Simulation summary

Calculations on near-interface trivalent silicon (two Si back bonds, one O back bond), HfSiO₄ on Si(001) (0.7 Å into the Si from interface 1, the upper (001) face of Si against HfSiO4, total charge +1, reaction: Si-H → bare Si + H in a nearby bond) with HSE06 (remark: one path at one site in one model; this method missed its lab check) yield an energy of the transition state relative to the neutral passivated site alone and a hole at the valence edge of Si of 2.41 eV and an energy of the final state relative to the neutral passivated site alone and a hole at the valence edge of Si of 1.62 eV.